Simulation summary

Formula, Case, Theory, Remark, Lowest harmonic normal-mode frequency within the band [cm⁻¹], Harmonic wave number of the uppermost mode in the band [cm⁻¹], ω_harm for an E-field along the surface normal [cm⁻¹], Harmonic vibrational wavenumber for polarisation in the surface plane [cm⁻¹]
low-cristobalite SiO₂(101) (single-silanol coverage: 4.9 nm⁻²), "band of the rock of CH3 bonded to In (the higher in wavenumber of 2 such; 2 modes per cell) at the reacting site after the step Hf-O-H* + InMe3 → Hf-O-InMe2* + CH4 (earlier: HfCl4 binds at O-H and loses Cl as HCl, then H2O replaces the grafted group's Cl with OH, releasing HCl (three times)), cell area 1.6 nm²", r2SCAN+rVV10, such values missed their lab check in r2SCAN+rVV10; the product may have lower forms, 732, 741, 741, 735